DFT results

Q: What does DD-PBE0 on HSE06 geometries give for the Vac_Ga–O_As pair in zinc blende GaAs (charge -1, spin 1/2, about Cs symmetry, nucleus: As with 4 Ga at 2.45 to 2.47 Å, 4.16 Å from the atom with the most spin, mean of 2 alike, the lower in isotropic coupling's size of 2 such) (remark: rough, as it's sensitive to the k-mesh)?
A: The quadrupole coupling eQVzz/h of ⁷⁵As is 9.36 MHz.